crystal  system  functional  remark  result
homogeneous gas-phase protolytic reaction between Ta(OH)3Br2 and H2O producing Ta(OH)4Br and HBr  -  CCSD(T)//ωB97X-D3(BJ)  the same calculation in ωB97M-V missed its lab check on transition metals' reaction enthalpies  enthalpy of reaction at 298 K 7.3 kJ mol⁻¹
vapor-phase ligand metathesis of ReF6 with AlH3 giving ReHF5 and AlH2F  -  CCSD(T)//ωB97X-D3(BJ)  not checked against measurements; strong spin-orbit coupling is left out  enthalpy of reaction at 298 K -117.4 kJ mol⁻¹
vapor-phase ligand metathesis of Sn(CH3)3Cl with Al(CH3)3 giving Sn(CH3)4 and Al(CH3)2Cl  -  PBE0-D3(BJ)//ωB97X-D3(BJ)  not checked against measurements  enthalpy of reaction at 298 K -42.4 kJ mol⁻¹
homogeneous gas-phase protolytic reaction between MoCl4 and CH3SH producing Mo(CH3S)Cl3 and HCl  -  CCSD(T)//ωB97X-D3(BJ)  the same calculation in ωB97M-V missed its lab check on transition metals' reaction enthalpies  enthalpy of reaction at 298 K 6.1 kJ mol⁻¹
gas-phase oxygen transfer Rh(C2H4)2(acac) + N2O → RhO(C2H4)2(acac) + N2  acac: acetylacetonate  r2SCAN-D4//ωB97X-D3(BJ)  the same calculation in ωB97M-V missed its lab check on transition metals' reaction enthalpies  enthalpy of reaction at 298 K -35.5 kJ mol⁻¹
gas-phase protolysis Mo(CH2CHCH2)Cp(CO)2 + (CH3)3CNH2 → Mo((CH3)3CNH)Cp(CO)2 + CH3CHCH2  -  PBE0-D3(BJ)//ωB97X-D3(BJ)  the same calculation in ωB97M-V missed its lab check on transition metals' reaction enthalpies  enthalpy of reaction at 298 K 51.9 kJ mol⁻¹
vapor-phase ligand metathesis of InF3 with SiCl(CH3)3 giving InClF2 and SiF(CH3)3  -  r2SCAN-D4//ωB97X-D3(BJ)  not checked against measurements  enthalpy of reaction at 298 K -99.8 kJ mol⁻¹
the gas-phase abstraction RuH2(PF3)4 + Cl → RuH(PF3)4 + HCl  -  PW6B95-D3(BJ)//ωB97X-D3(BJ)  the same calculation in ωB97M-V missed its lab check on transition metals' reaction enthalpies  enthalpy of reaction at 298 K -117.6 kJ mol⁻¹
vapor-phase ligand metathesis of AlF3 with GeH4 giving AlHF2 and GeH3F  -  CCSD(T)//ωB97X-D3(BJ)  not checked against measurements  enthalpy of reaction at 298 K 119.1 kJ mol⁻¹
the gas-phase oxidative addition Rh(acac) + HBr → RhH(acac)Br  acac: acetylacetonate  ωB97M-V//ωB97X-D3(BJ)  this method missed its lab check on transition metals' reaction enthalpies; a ground state's spin is unsure  enthalpy of reaction at 298 K -163.1 kJ mol⁻¹; molar Gibbs energy change on reaction at 100 °C and a pressure of 1 bar -104.5 kJ mol⁻¹; molar Gibbs energy change on reaction at 200 °C and a pressure of 1 bar -88.3 kJ mol⁻¹; molar Gibbs energy change on reaction at 300 °C and a pressure of 1 bar -72.1 kJ mol⁻¹; molar Gibbs energy change on reaction at 400 °C and a pressure of 1 bar -55.9 kJ mol⁻¹
the gas-phase abstraction Rh(EtCp)(CO)2 + H → Rh(cyclo[C(CH2CH2)CHCHCHCH])(CO)2 + H2  -  PBE0-D3(BJ)//ωB97X-D3(BJ)  the same calculation in ωB97M-V missed its lab check on transition metals' reaction enthalpies  enthalpy of reaction at 298 K -6.2 kJ mol⁻¹
the gas-phase silylation MoOF4 + SiHCl3 → MoO(SiCl3)F3 + HF  -  ωB97M-V//ωB97X-D3(BJ)  not checked against measurements  enthalpy of reaction at 298 K 94.2 kJ mol⁻¹; molar Gibbs energy change on reaction at 100 °C and a pressure of 1 bar 98.1 kJ mol⁻¹; molar Gibbs energy change on reaction at 200 °C and a pressure of 1 bar 99.9 kJ mol⁻¹; molar Gibbs energy change on reaction at 300 °C and a pressure of 1 bar 101.6 kJ mol⁻¹; molar Gibbs energy change on reaction at 400 °C and a pressure of 1 bar 103.3 kJ mol⁻¹
the gas-phase protolysis RhCl(CO)2 + CH3CH2OH → Rh(CH3CH2O)(CO)2 + HCl  -  PBE0-D3(BJ)//ωB97X-D3(BJ)  the same calculation in ωB97M-V missed its lab check on transition metals' reaction enthalpies  enthalpy of reaction at 298 K 51.9 kJ mol⁻¹
gas-phase protolysis Co(acac)2 + (CH3)2NNH2 → Co(CH3N(CH3)NH)(acac) + Hacac  Hacac: acetylacetone (enol), acac: acetylacetonate  r2SCAN-D4//ωB97X-D3(BJ)  the same calculation in ωB97M-V missed its lab check on transition metals' reaction enthalpies; a ground state's spin is unsure  enthalpy of reaction at 298 K 121.2 kJ mol⁻¹
homogeneous gas-phase protolytic reaction between MoCl4F and HF producing MoCl3F2 and HCl  -  r2SCAN-D4//ωB97X-D3(BJ)  the same calculation in ωB97M-V missed its lab check on transition metals' reaction enthalpies  enthalpy of reaction at 298 K -13.2 kJ mol⁻¹
the gas-phase ligand exchange Ni(acac)2 + SiCl4 → Ni(acac)Cl + SiCl3OC(CH3)(CHC(CH3)(O))  acac: acetylacetonate  PW6B95-D3(BJ)//ωB97X-D3(BJ)  not checked against measurements; a ground state's spin is unsure  enthalpy of reaction at 298 K 44.2 kJ mol⁻¹
the gas-phase abstraction MoOCl4 + GeH3 → MoOCl3 + GeH3Cl  -  CCSD(T)//ωB97X-D3(BJ)  the same calculation in ωB97M-V missed its lab check on transition metals' reaction enthalpies  enthalpy of reaction at 298 K -210.9 kJ mol⁻¹
gas-phase conversion of MoO2I2 to MoO2(SiHCl2)I via silylation by SiH2Cl2 with release of HI  -  PBE0-D3(BJ)//ωB97X-D3(BJ)  not checked against measurements; a species has a lower, rearranged form  enthalpy of reaction at 298 K 113.3 kJ mol⁻¹
the gas-phase protolysis Rh(hfac)(CO)2 + HI → RhI(CO)2 + Hhfac  Hhfac: hexafluoroacetylacetone (enol), hfac: hexafluoroacetylacetonate  PW6B95-D3(BJ)//ωB97X-D3(BJ)  the same calculation in ωB97M-V missed its lab check on transition metals' reaction enthalpies  enthalpy of reaction at 298 K 50.2 kJ mol⁻¹
the gas-phase insertion MoOCl3 + SiF2 → MoO(SiClF2)Cl2  -  PBE0-D3(BJ)//ωB97X-D3(BJ)  the same calculation in ωB97M-V missed its lab check on transition metals' reaction enthalpies  enthalpy of reaction at 298 K -175.6 kJ mol⁻¹
homogeneous gas-phase protolytic reaction between GeCl4 and CH3SH producing GeCl3SCH3 and HCl  -  CCSD(T)//ωB97X-D3(BJ)  -  enthalpy of reaction at 298 K 3.8 kJ mol⁻¹
gas-phase ligand exchange MoO2(acac)2 + BCl3 → MoO2(acac)Cl + BCl2OC(CH3)(CHC(CH3)(O))  acac: acetylacetonate  r2SCAN-D4//ωB97X-D3(BJ)  not checked against measurements  enthalpy of reaction at 298 K -77.3 kJ mol⁻¹
gas-phase ligand exchange via proton transfer MoF5 + (CH3)3CNH2 → Mo((CH3)3CNH)F4 + HF  -  ωB97M-V//ωB97X-D3(BJ)  this method missed its lab check on transition metals' reaction enthalpies  enthalpy of reaction at 298 K -42.5 kJ mol⁻¹; molar Gibbs energy change on reaction at 100 °C and a pressure of 1 bar -26.0 kJ mol⁻¹; molar Gibbs energy change on reaction at 200 °C and a pressure of 1 bar -21.7 kJ mol⁻¹; molar Gibbs energy change on reaction at 300 °C and a pressure of 1 bar -17.5 kJ mol⁻¹; molar Gibbs energy change on reaction at 400 °C and a pressure of 1 bar -13.5 kJ mol⁻¹
vapor-phase ligand metathesis of RuF5 with Al(CH3)2Cl giving RuClF4 and Al(CH3)2F  -  ωB97M-V//ωB97X-D3(BJ)  not checked against measurements  enthalpy of reaction at 298 K -82.7 kJ mol⁻¹; molar Gibbs energy change on reaction at 100 °C and a pressure of 1 bar -82.7 kJ mol⁻¹; molar Gibbs energy change on reaction at 200 °C and a pressure of 1 bar -82.7 kJ mol⁻¹; molar Gibbs energy change on reaction at 300 °C and a pressure of 1 bar -82.8 kJ mol⁻¹; molar Gibbs energy change on reaction at 400 °C and a pressure of 1 bar -82.8 kJ mol⁻¹
vapor-phase ligand metathesis of TaH2Cl3 with BH3 giving TaH3Cl2 and BH2Cl  -  PBE0-D3(BJ)//ωB97X-D3(BJ)  not checked against measurements  enthalpy of reaction at 298 K 48.9 kJ mol⁻¹
vapor-phase ligand metathesis of MoO2I2 with BCl3 giving MoO2ClI and BCl2I  -  CCSD(T)//ωB97X-D3(BJ)  not checked against measurements  enthalpy of reaction at 298 K 31.3 kJ mol⁻¹
gas-phase ligand exchange MoCp2Cl2 + Al(CH3)3 → Mo(CH3)Cp2Cl + Al(CH3)2Cl  -  ωB97M-V//ωB97X-D3(BJ)  not checked against measurements  enthalpy of reaction at 298 K -50.1 kJ mol⁻¹; molar Gibbs energy change on reaction at 100 °C and a pressure of 1 bar -46.3 kJ mol⁻¹; molar Gibbs energy change on reaction at 200 °C and a pressure of 1 bar -45.6 kJ mol⁻¹; molar Gibbs energy change on reaction at 300 °C and a pressure of 1 bar -45.0 kJ mol⁻¹; molar Gibbs energy change on reaction at 400 °C and a pressure of 1 bar -44.4 kJ mol⁻¹
Ir(EtCp)(CO)2 + NH2 → Ir(cyclo[C(CHCH3)CHCHCHCH])(CO)2 + NH3 in the gas phase  -  PW6B95-D3(BJ)//ωB97X-D3(BJ)  the same calculation in ωB97M-V missed its lab check on transition metals' reaction enthalpies  enthalpy of reaction at 298 K -84.3 kJ mol⁻¹
homogeneous gas-phase protolytic reaction between SnH(CH3)3 and H2 producing SnH2(CH3)2 and CH4  -  PBE0-D3(BJ)//ωB97X-D3(BJ)  -  enthalpy of reaction at 298 K -35.2 kJ mol⁻¹
gas-phase reaction MoOF4 + Si(NH2)4 → Mo(NHSi(NH2)3)(OH)F4  second reactant: a molecular model of an amino group; surface modeled: silicon nitride  PW6B95-D3(BJ)//ωB97X-D3(BJ)  not checked against measurements; the new group bends back onto the metal, which a surface may not allow; a species has a lower, rearranged form  enthalpy of reaction at 298 K 27.2 kJ mol⁻¹
homogeneous gas-phase protolytic reaction between TaHBr4 and H2 producing TaH2Br3 and HBr  -  PW6B95-D3(BJ)//ωB97X-D3(BJ)  the same calculation in ωB97M-V missed its lab check on transition metals' reaction enthalpies  enthalpy of reaction at 298 K 136.2 kJ mol⁻¹
the gas-phase silylation ZrCl4 + Si2Cl6 → Zr(SiCl3)Cl3 + SiCl4  -  ωB97M-V//ωB97X-D3(BJ)  not checked against measurements; an atom bridges the metal and another atom in the product  enthalpy of reaction at 298 K 93.2 kJ mol⁻¹; molar Gibbs energy change on reaction at 100 °C and a pressure of 1 bar 88.8 kJ mol⁻¹; molar Gibbs energy change on reaction at 200 °C and a pressure of 1 bar 87.4 kJ mol⁻¹; molar Gibbs energy change on reaction at 300 °C and a pressure of 1 bar 86.0 kJ mol⁻¹; molar Gibbs energy change on reaction at 400 °C and a pressure of 1 bar 84.4 kJ mol⁻¹